DFT results

crystal & symmetry & system & measured & theory & result \\
\hline
HfZrCN & P3m1 & - & - & PBE & density of states within about 0.4 eV of the Fermi level 0.321 states/eV per atom \\
ZrLi & P4/nmm & (100) surface plane, 7.5 Å film & - & LDA & work function 3.21 eV \\
AlTaO$_4$ & P2/c & (001) surface plane, 7.3 Å film & - & SCAN & ionization potential 6.93 eV \\
rock-salt NaBr & Fm$\bar{3}$m & (001) surface plane, 9.1 Å film & - & r2SCAN & ionization potential 6.73 eV \\
ordered Mg$_{0.5}$Zn$_{0.5}$O & P3m1 & (11$\bar{2}$0) surface plane, 6.6 Å film & - & PBE & electron affinity 3.62 eV \\
Ga$_2$AlAsSb$_2$ & Imm2 & silicon at the aluminum position, 1 in 5 & - & PBEsol & lattice constant a 4.255 Å; lattice constant b 12.68 Å; lattice constant c 5.941 Å; mean distance from the doped site to its 4 nearest neighbours 2.542 Å; change in volume per atom 0.214 % \\
Mo2S2SeTe & P3m1 & neutral Te vacancy, 24-atom cell, from the pure elements & - & MACE-MPA-0+D3(BJ) (machine-learned potential) & formation energy 1.52 eV \\
Pb2SnSe2Te & I4/mmm & (110) surface, 12.2 Å film & - & MACE-MPA-0 (machine-learned potential) & surface energy 0.14 J/m² \\
ordered In$_{0.25}$Ga$_{0.75}$Sb & P$\bar{4}$3m & - & - & PBEsol & energy of mixing from InSb and GaSb in the F-43m structure 12.85 meV/atom \\
beta-GaSe & P6$_3$/mmc & nanosheet, 1 layer & GaSe (phase not stated): ionisation energy 5.4 eV & rev-vdW-DF2 & ionization potential 6.02 eV \\
HfTa$_2$Nb$_3$N$_6$ & Cm & - & - & PBE & volume 11.0 Å³ per atom \\
ordered W$_{0.5}$Mo$_{0.5}$Se$_2$ & P$\bar{3}$m1 & neutral antisite selenium on the molybdenum sublattice, 36-atom cell, from the pure elements & - & MACE-MPA-0+D3(BJ) (machine-learned potential) & formation energy 4.12 eV \\
Y$_2$ScInN$_4$ & C2/m & (010) surface plane, 6.7 Å film & - & PBE & calculated smallest direct gap 0.917 eV \\
Pb4TeSe3 & Pm-3m & Al substituting for Pb (next to 4 Se and 2 Te), 1 in 16 & - & HSE06 & calculated widest gap near the Fermi level 0.646 eV; calculated gap between filled and empty levels 0.000 eV \\
ZrSiS & Cmme & Se substituting for S, under +1.6% of biaxial strain in the (110) plane, 1 in 8 & - & PBEsol & calculated gap between filled and empty levels 0.000 eV \\
HfTiO4 & Pmc21 & - & - & MACE-MPA-0+D3(BJ) (machine-learned potential) & volume 18.9 Å³ per atom \\